Q: What does DFT (r2SCAN) give for a Zn atom (bonded to 4 O; 3.44 Å from the defect) at an O vacancy (charge +2; the missing O was bonded to 4 Zn; nearest metals Zn at 2.3 Å, Zn at 2.4 Å, Zn at 2.6 Å, Zn at 3.3 Å and Zn at 3.4 Å) in amorphous Ga-Zn-O with Ga:Zn = 1:5 (remark: such values missed their lab check; a learned potential made the glass; the sign means little, as η is near 1)?
A: The ⁶⁷Zn quadrupole coupling constant (C_Q) is -29.4 MHz and the asymmetry parameter η of the electric field gradient tensor is 0.98.

Task: estimate the ωB97M-V/SMD//B3LYP-D4 with no outer waters result for aqueous [Ba(HO2)(OH)(H2O)6] (distorted square antiprismatic, singlet, ligand bound by 1 OH, protonated at coordinated O; ligand, in any protonation state: peroxide).
Answer: Wiberg bond order from Ba to the ligand's OH 0.04, Wiberg bond order of the Ba–hydroxide bond 0.06 and greatest Ba–O_w Wiberg index among the water ligands 0.04

Q: What does DFT (r2SCAN) give for Cl on O's site in amorphous Ga-Zn oxide (Ga:Zn = 5:1) (charge -1, as a chloride ion, with two electrons trapped near it, with Cl bonded to Ga at 2.38 Å, Ga at 2.62 Å, Ga at 2.68 Å) (remark: a learned potential made the glass; the ion has left its site, so it's more like an interstitial near a neutral vacancy)?
A: The largest harmonic vibrational wavenumber with only the defect atoms free to move is 289 cm^-1 and the net atomic charge of that Cl from Bader analysis is -0.70 e.

Q: What does HSE06 (partly with r²SCAN force constants) + T-matrix and Boltzmann transport give for Al-site Ta (Ta_Al) in B3 AlAs (net charge +2 per defect, number density 1 x 10^20/cm^3, scattering by free charge carriers excluded) (remark: the same calculation in r2SCAN missed its lab check on dopants that give free carriers; the defect's scattering is probably a little low; from a small supercell, whose images affect the defect strongly)?
A: The lattice thermal conductivity at 300 K with defect scattering from force-constant changes only is 41.6 W/m-K.

Task: estimate the r²SCAN+rVV10 result for the reaction O-H* + O-Al(OMe)2* → (O)2Al(OMe)* + MeOH (later ligand exchange; following O-H* + Al(OMe)3 → O-Al(OMe)2* + MeOH; the grafted Al is bonded to one O and two OH of the surface) on hydroxylated α-Al2O3(0001), with 15.3 bridging OH per nm² (1.37 nm² cell).
Answer: calculated thin-slab band gap including surface states before the reaction 4.89 eV, calculated transition-state bandgap of the thin slab with surface states included 4.99 eV and calculated band gap of the thin slab after the reaction step (surface states included, any gas-phase product removed) 4.95 eV

Q: What does hybrid DFT (HSE06) give for the O vacancy in Ti3AlC(001)/m-HfO2(001)/Ti3AlC(001) (site in the monoclinic-phase HfO2 film with 4 Hf bonds, 4.1 Å from the electrode's outermost plane at interface 1, 7.5×10¹³ cm⁻²) (remark: one site in one model; includes a false magnetism of the electrode; only its sign was checked against measurements)?
A: The shift in electron barrier height (positive if the EWF increases) is 0.01 eV.

Task: estimate the PBE0-D3(BJ)/SMD//B3LYP-D4 result for the aqueous cleavage of the Si-N bond of Si(NH2)2F-N(SiH3)2 (a cluster model of silicon nitride) by H2PO4⁻ (3 further explicit waters, etchant at 1 mol/L, associative path) (remark: this method missed its lab check).
Answer: Gibbs energy of the third reaction intermediate (adduct) minus the summed Gibbs energies of the individual reactants at 25 °C -60.3 kJ/mol, ΔG for forming the fourth intermediate, an adduct, from the isolated reactants at 25 °C -22.0 kJ/mol, Gibbs energy at 25 °C of the fifth transition state, in which the silicon–nitrogen bond breaks, measured from the separate reactants -9.9 kJ/mol and Gibbs free energy change from the separated reactants to the product complex at 25 °C -53.4 kJ/mol

Q: What does optB86b-vdW on r²SCAN geometries give for Rh-site Mg (Mg_Rh) in RhAl (Pm-3m) (remark: not checked against measurements)?
A: The solution energy of Mg relative to bulk Mg and bulk Rh is 2.77 eV.

Task: estimate the HSE06 ΔSCF on r²SCAN geometries result for Zr-site Al next to Zr-site Ca (Al_Zr–Ca_Zr) in m-ZrO2 (charge -3, atom: Al with 6 O at 1.83 to 2.12 Å, part of the defect) (remark: such values missed their lab check, which had only other elements).
Answer: ΔE_B(Al 2p) relative to Al_Zr (q = -1) -0.61 eV

Q: What does DFT (r2SCAN) give for Si-site Mg next to Si-site Ti (Mg_Si–Ti_Si) in 4H-SiC (charge-state-specific ground-state geometry) (remark: not checked against measurements)?
A: The relaxation volume of the defect with charge -2, electron chemical potential at the VBM is 13.3 Å^3, the relaxation volume in charge state -2 with the Fermi level at the conduction band minimum is 12.5 Å^3, the change in formation energy per unit tensile biaxial strain in the (001) plane for charge state -2 with the Fermi level at the valence band maximum is -295 meV/%, the dE_f/dε for uniaxial stress ∥ [100] (ε > 0 in tension, q = -2, E_F = E_VBM, min. over orientations) is -135 meV/% and the formation energy change per unit tensile strain under [100] uniaxial stress, highest value over orientations, q = -2, E_F at the valence band maximum is -86 meV/%.

Task: estimate the r²SCAN+rVV10 on rescaled rev-vdW-DF2 geometries result for outward diffusion of N at the Mo(111) surface (the most weakly bound atom of an adsorbed layer of 9.7 N atoms/nm² (5 per cell), with the others left on the surface, from its most stable site 2.15 to 4.3 Å deep to that up to 2.15 Å deep) (remark: not checked against measurements; the layer reconstructs the surface, and other reconstructions may be lower; a whole plane shifted sideways, so it may depend on the slab's size; the saddle leads to a state with another adatom moved).
Answer: effective barrier for the overall process, ZPE not included 1.01 eV

Q: What does PBEsol ΔSCF on r²SCAN+rVV10 geometries give for a Si atom (bonded to N and 3 C; one of 2 alike) of intact adsorbed SiMe3(NHSiMe3) on bare Ge(100), with buckled dimers (p(2×2)) (coverage 0.78 per nm²) (remark: not checked against measurements)?
A: The Si 2p3/2 CLS vs. Si bonded to N and 3 C in gas-phase SiMe3(NHSiMe3) is 0.14 eV.

Q: What does hybrid DFT (HSE06) give for Sr on Hf's site in HfZrO4 (Pc) (net spin 1 μB at charge +1 and 0 μB at charge 0) (remark: the same atoms are lower as another defect; the host also self-traps holes; such energies were too low in their lab check)?
A: The E_opt (vertical), hole photoionization to the valence band from charge +1 is 2.19 eV.

Task: estimate the PBEsol ΔSCF on r²SCAN+rVV10 geometries result for a Cl atom (bonded to Ti of the surface) of the adsorbed product of the step WCl5 → WCl4* + Cl* on bare TiN(100) (coverage 0.86 per nm²) (remark: its lab check passed, but had no case like this; may be in another magnetic state; the product may have lower forms).
Answer: Cl 2p3/2 binding energy (referenced to the Fermi level, calibrated to one measured line) 197.86 eV

Q: What does rev-vdW-DF2 give for the Ru(C6H6)(chd)* to Ru(cyclo[CCHCHCHCHCH])(chd)* + H* conversion on the (10-15) surface of ruthenium precovered with 5.9 CO per nm² (1.69 nm² cell, chd: 1,3-cyclohexadiene)?
A: The breaking C-H bond distance at the TS is 1.60 angstrom, the absolute value of the transition-state imaginary frequency, frozen slab is 727 cm^-1, the transition-state net Bader charge of the adsorbate is -0.24 e and the ZPE difference between transition state and initial state is -0.13 eV.

Task: estimate the LAK on r²SCAN geometries result for an In atom (bonded to 5 O; to 6 O without the defect; 3.90 Å from the defect) at an O vacancy holding one H (charge -1; as H on metal; the missing O was bonded to 1 In, 1 Ga and 1 Zn; nearest metals Ga at 1.8 Å, Zn at 1.9 Å, Zn at 2.5 Å, In at 2.7 Å and Ga at 3.6 Å) in amorphous 2:1:2 indium-gallium-zinc oxide (remark: such values missed their lab check, which had only other elements; a learned potential made the glass; it may ionize in a larger cell; metals trap two of the electrons, and in HSE06 such forms are almost never as stable as charge +1).
Answer: ¹¹⁵In NMR quadrupolar coupling parameter C_Q -180 MHz

Task: estimate the DFT (r2SCAN) result for an In atom (bonded to 4 O; 3.25 Å from the defect) at an O vacancy with one H 4.0 Å away (charge -1; as H on metal; the missing O was bonded to 4 Zn; the metals nearest to the vacant site are In at 1.9 Å, Zn at 2.0 Å, Zn at 2.0 Å, Zn at 2.0 Å and In at 3.2 Å) in amorphous In-Zn oxide (In:Zn = 1:5) (remark: such values missed their lab check, which had only other elements; a learned potential made the glass; it may ionize in a larger cell; metals trap two of the electrons, and in HSE06 such forms are almost never as stable as charge +1).
Answer: ¹¹⁵In NMR quadrupolar coupling parameter C_Q 164 MHz and asymmetry parameter η of the electric field gradient tensor 0.48

Task: estimate the DFT (r2SCAN) result for Bi impurity at the fcc-Cu Σ13(431)[-111] STGB (1 solute atom per 0.98 nm²) (remark: only its sign was checked against measurements).
Answer: solute-induced change in the work of separation per solute atom in the Rice-Wang model, solute staying where cleavage leaves it (negative = embrittling) -1.16 eV and ΔW_sep per unit area, no solute redistribution after cleavage -0.19 J/m^2

Q: What does LAK ΔSCF on r²SCAN geometries give for an O atom (bonded to 4 Al at 1.84 to 2.18 Å; 2.9 Å from the defect's centre; 5.0 Å into the amorphous Al2O3 from the electrode's outer plane) at an O vacancy (2.1 Å into the amorphous Al2O3 from the electrode's outer plane) in a stack of TiN(001)/a-Al2O3/TiN(001) (+5.2 O/nm²) (remark: atoms' shifts narrowly missed their lab check; one small model of the interface; the stack has a lower, rebuilt form; the shift's zero is unsure by a few tenths of an eV)?
A: The E_B(O 1s) − ⟨E_B⟩(O 1s in defect-free amorphous Al2O3, 3–5.5 Å from the metal) is 1.79 eV.

Task: estimate the RPBE on r²SCAN geometries result for interstitially incorporated Ta in amorphous TiN (inserted into the largest voids, then relaxed, average over sites) (remark: the same calculation in r2SCAN missed its lab check; a learned potential made the glass; a lower path may be missing; an estimate, as the glass settled further at some sites; single hops understate the barrier to diffusion).
Answer: transition-state solution energy for the easiest hop, relative to bulk tantalum 2.12 eV

Task: estimate the CCSD(T)//ωB97X-D3(BJ) result for the gas-phase dissociation ZrH(vinyl)3 → ZrH(vinyl)2 + C2H3 (remark: not checked against measurements).
Answer: bond dissociation energy at 0 K 3.50 eV

Task: estimate the harmonic transition-state theory on optB88-vdW//rev-vdW-DF2 result for bromine transfer to the surface (SiBr2* → SiBr* + Br*) on Si-terminated NbSi2(10-12) with an initial Si adatom density of 15.6 nm⁻² (surface cell area 1.53 nm²) (remark: the same calculation in rev-vdW-DF2 missed its lab check on clean surfaces' barriers; the surface itself rearranges; the layer rearranges into a lower form than its reference; an adsorbed state may be short-lived; the layer has a lower arrangement that the search missed; the layer is metastable).
Answer: 300 °C reverse rate constant per site at unit coverages, log10(k/s⁻¹) 11.9

Q: What does DFT (r2SCAN) give for an O atom (bonded to 3 In and 1 Zn; 2.95 Å from the defect) at an O vacancy (charge 0; the missing O was bonded to 2 In and 2 Zn; nearest metals In at 1.8 Å, Zn at 1.8 Å, Zn at 2.5 Å, In at 2.7 Å and Zn at 3.1 Å) in amorphous In-Zn-O with In:Zn = 1:2 (remark: such values missed their lab check; a learned potential made the glass)?
A: The C_Q(¹⁷O) is -1.74 MHz and the asymmetry parameter η of the electric field gradient tensor is 0.82.

Task: estimate the ωB97M-V/SMD//B3LYP-D4 result for the Si–O bond-breaking reaction in aqueous H2F3⁻ etching of strained SiO2, modeled at Si(OH)2-O in the ring cluster Si(OH)2O(SiH2O) (3 extra explicit H2O, [etchant] = 1 M, associative pathway) (remark: this method missed its lab check).
Answer: electronic energy of the pre-reaction complex with respect to the separated reactants -58.4 kJ/mol, electronic energy of the Si–F bond-forming first transition state with respect to the separated reactants -44.6 kJ/mol, electronic energy of the intermediate (IM, adduct) relative to the separated-reactant asymptote -99.5 kJ/mol, ΔE(TS2, Si–O cleavage + H transfer) vs. separated reactants -103.9 kJ/mol and E_el(product complex) − E_el(separated reactants) -180.2 kJ/mol